Calculated properties

Co3OsIr2 (Amm2) was studied in DFT (r2SCAN), where its largest local moment equals 1.81 μ_B, its volume magnetization μ0M equals 0.82 T, its Fermi-level spin polarization magnitude equals 5 % and its ferromagnetic stabilization energy relative to the lowest competing magnetic order equals 17 meV per magnetic atom.

Within DFT (r2SCAN), the (100) face of IrCd4 (Im-3m) is found to have a surface energy σ of 0.9 J/m^2.

WMoO6 (P21) was studied in DFT (r2SCAN), where its shear modulus μ equals 38 GPa and its Young's modulus equals 84 GPa.

BaTa10S4 (P4/mmm) was studied in DFT (r2SCAN), where its E_f equals -0.7 eV per atom.

Within r²SCAN+rVV10, P on S's site in LiAgSiS3 (C2221) is found to have a room-temperature linewidth of the acceptor emission band of 0.40 eV.

Within hybrid DFT (HSE06), Ca3V12O29(BO3) (P1) is found to have an E_f of -2.6 eV per atom.

The (0001) face of Li2AgCdC8 (P-6m2) was studied in DFT (r2SCAN), where its surface energy σ equals 0.1 J/m^2.

Au2MoO4 (P4/nbm) was studied in DFT (r2SCAN), where its shear modulus μ equals 23 GPa and its Young's modulus equals 63 GPa.

Within the study of a defect (r²SCAN, against HSE06's band edges, with one trapped carrier's self-interaction removed), S-site P in KScS2 (R-3m) is found to have an energy of formation of the defect with the Fermi energy at the gap centre, in the growth limit that favours it of 1.19 eV.

Within r²SCAN+U+rVV10, Ni4(Se2O7)(SeO4)3 (Amm2) is found to have a mean atomic volume of 12 Å³/atom.

The (01-13) face of Al2Ti3N4 (P-3m1) was studied in the study of adsorption in HSE06+D4 (starting from r²SCAN's structures), where its ΔE_ads of Cl (HSE06-D4) equals -2.06 eV, its energy of adsorption of OH from the D4-corrected HSE06 hybrid functional equals -1.40 eV and its HSE06-D4 adsorption energy of Cl relative to that of OH equals -0.66 eV.

Ca2Zn2As2S (R-3m) was studied in r²SCAN+rVV10, where its calculated E_gap equals 1.2 eV.

Within revTPSS, TiTaMo4 (P4/mmm) is found to have a mean atomic volume of 16 Å³/atom.

Cr2MoO6 (P42/mnm) was studied in r²SCAN+U, where its bulk modulus equals 226 GPa.

Within DFT (r2SCAN), the (111) face of zinc silicon phosphide (Pca21) (remark: may be polar) is found to have a surface energy σ of 1.1 J/m^2.

Within DFT (r2SCAN), CoNi3Si4 (Pm) is found to have an E_f of -0.5 eV per atom.

Within DFT (r2SCAN), the (210) surface of HoPd2Ge (Pnma) is found to have a work function φ of 3.9 eV.

Within DFT (r2SCAN), the (2-1-13) face of akimotoite (magnesium metasilicate) is found to have a surface energy σ of 1.3 J/m^2.

AgMnTeO6 (C2) was studied in r²SCAN+U (remark: the magnetic order is undecided), where its magnetic moment equals 0.0 μ_B/atom.

Ba7Bi3 (I4/mmm) was studied in r²SCAN+rVV10, where its largest local moment equals 0.05 μ_B, its volume magnetization μ0M equals 0.00 T, its Fermi-level spin polarization magnitude equals 0.00 % and its ferromagnetic stabilization energy relative to the lowest competing magnetic order equals -25 meV per magnetic atom.

Experimentally, CsF (NaCl structure, Fm-3m) has a bulk modulus of 23.89 GPa (298 K, from single-crystal elastic constants). Within DFT (r2SCAN), cesium fluoride (P63/mmc) is found to have a bulk modulus of 26 GPa.

Within r²SCAN+U, BeV2O6 (P-1) is found to have a magnetic moment of 0.0 μ_B/atom.

OsPt2 (Immm) was studied in DFT (r2SCAN), where its bulk modulus equals 326 GPa.

Zr6Cu17Al7 (Fm-3m) was studied in DFT (r2SCAN), where its shear modulus μ equals 61 GPa and its Young's modulus equals 160 GPa.